Crystal & Case & Method & Remark & ¹⁷O QCC (C_Q) [MHz] & Asymmetry parameter of the nuclear quadrupole interaction \\
\hline
InGaZnO$_4$ quenched into the amorphous state at 3 K ps⁻¹ & O atom (bonded to 3 In and 1 Ga; 3.33 Å from the defect) at interstitial H (charge +1; as a hydroxyl; nearest metals Ga at 2.5 Å, Ga at 2.5 Å, In at 2.7 Å, In at 2.7 Å and In at 3.0 Å) & r2SCAN meta-GGA & such values missed their lab check; a learned potential made the glass & 1.22 & 0.71 \\